Calculated properties

| Crystal | Theory | Remark | Cahill-Pohl minimum thermal conductivity at 300 K [W/(m K)] | Cahill-Pohl minimum thermal conductivity at high temperature [W/(m K)] | Longitudinal speed of sound [km/s] | Transverse speed of sound [km/s] |
|---|---|---|---|---|---|---|
| a-As–Te–Se (49 at.% As, 30 at.% Te and 21 at.% Se) | r2SCAN+rVV10 | a learned potential made the glass; its conductivities tend to be high | 0.26 | 0.26 | 2.22 | 1.19 |
| a-SiAlPOx (Si:Al:P = 51:38:11) | r2SCAN+rVV10 | a learned potential made the glass | 1.2 | 1.4 | 6.38 | 3.71 |
| a-Al-Ca-O-N (cation ratio Al:Ca = 80:20, N/(N+O) = 0.05) | r2SCAN+rVV10 | a learned potential made the glass | 1.3 | 1.6 | 7.14 | 3.94 |
| a-Sb–Te–Se (11 at.% Sb, 50 at.% Te and 39 at.% Se) | r2SCAN+rVV10 | a learned potential made the glass; its conductivities tend to be high | 0.24 | 0.24 | 2.18 | 1.15 |
| a-LaTeOx (La:Te = 27:73) | r2SCAN+rVV10 | a learned potential made the glass | 0.54 | 0.56 | 3.14 | 1.72 |
| a-Hf-Sc-O-N (cation ratio Hf:Sc = 54:46, N/(N+O) = 0.5) | r2SCAN+rVV10 | a learned potential made the glass | 0.99 | 1.1 | 5.44 | 2.84 |
| a-SnInZnWOx (Sn:In:Zn:W = 44:29:17:10) | r2SCAN+rVV10 | a learned potential made the glass | 0.87 | 0.96 | 4.64 | 2.44 |
| amorphous Sb32Te55Se13 | r2SCAN+rVV10 | a learned potential made the glass; its conductivities tend to be high | 0.24 | 0.24 | 2.25 | 1.20 |
| a-ZnInZrGaOx (Zn:In:Zr:Ga = 46:26:15:13) | r2SCAN+rVV10 | a learned potential made the glass | 0.95 | 1.1 | 5.18 | 2.60 |
| amorphous Ga/Sn-doped In2O3 (17 cation % Ga and 6 cation % Sn) | r2SCAN+rVV10 | a learned potential made the glass | 0.92 | 1.0 | 5.11 | 2.53 |
| a-Ge–Si–Te (42 at.% Ge, 22 at.% Si and 36 at.% Te) | r2SCAN+rVV10 | a learned potential made the glass; its conductivities tend to be high | 0.42 | 0.43 | 3.33 | 1.92 |
| amorphous As35Te65 | r2SCAN+rVV10 | a learned potential made the glass; its conductivities tend to be high | 0.25 | 0.25 | 2.24 | 1.20 |
| a-AlHfOx (Al:Hf = 51:49) | r2SCAN+rVV10 | a learned potential made the glass | 1.1 | 1.3 | 5.60 | 2.99 |
| a-Ag–As–Sb–Se (15 at.% Ag, 15 at.% As, 20 at.% Sb and 50 at.% Se) | r2SCAN+rVV10 | a learned potential made the glass; its conductivities tend to be high | 0.31 | 0.31 | 2.53 | 1.29 |
| a-Ga–Ge–Se (12 at.% Ga, 25 at.% Ge and 63 at.% Se) | r2SCAN+rVV10 | a learned potential made the glass; its conductivities tend to be high | 0.32 | 0.32 | 2.57 | 1.42 |
| amorphous In36Zn36Sn28 oxide | r2SCAN+rVV10 | a learned potential made the glass | 0.91 | 1.0 | 4.96 | 2.52 |
| amorphous Si95Ca5 oxynitride with 52% N | r2SCAN+rVV10 | a learned potential made the glass | 1.4 | 2.0 | 8.52 | 4.94 |
| a-SiMgPOx (Si:Mg:P = 58:21:21) | r2SCAN+rVV10 | a learned potential made the glass | 1.1 | 1.2 | 5.69 | 3.35 |
| a-Ge–Te–Se (18 at.% Ge, 72 at.% Te and 10 at.% Se) | r2SCAN+rVV10 | a learned potential made the glass; its conductivities tend to be high | 0.23 | 0.23 | 2.18 | 1.17 |
| a-SnInSiWOx (Sn:In:Si:W = 56:24:12:8) | r2SCAN+rVV10 | a learned potential made the glass | 0.88 | 0.97 | 4.75 | 2.46 |
| a-TaAlZrOx (Ta:Al:Zr = 68:25:7) | r2SCAN+rVV10 | a learned potential made the glass | 0.84 | 0.91 | 4.39 | 2.43 |
| a-SiN (atomic ratio Si:N = 94:6, 2.399 g/cm3) | r2SCAN+rVV10 | a learned potential made the glass | 1.1 | 1.3 | 7.84 | 4.48 |
| a-HfZrAlOx (Hf:Zr:Al = 70:20:10) | r2SCAN+rVV10 | a learned potential made the glass | 0.98 | 1.1 | 5.14 | 2.68 |
| a-C:H (28 at.% H, 2.498 g/cm3) | r2SCAN+rVV10 | a learned potential made the glass; the glass is under strong stress | 2.0 | 4.9 | 13.4 | 7.84 |